interstitial H near the Si$_{3}$N$_{4}$/Al$_{0.25}$Ga$_{0.75}$N interfaces on both polar faces, 1.7 Å into the amorphous Si3N4 from interface 1, the metal face, (0001), of Al0.25Ga0.75N against Si3N4, bonded to 1 N at charge +1, bonded to 1 Ga at charge -1 by HSE (remark: one site in one model; a metastable level; the H stays a proton, with its electrons on the stack's own atoms; this method missed its lab check; includes rebonding) => ε$_{vert}$(0→-1) − E$_{VBM}$(Al$_{0.25}$Ga$_{0.75}$N) 4.05 eV, E$_{relax}$ after vertical transition (0 → -1) 1.33 eV, mass-weighted distortion ΔQ (0/-1) 2.7 amu^½ Å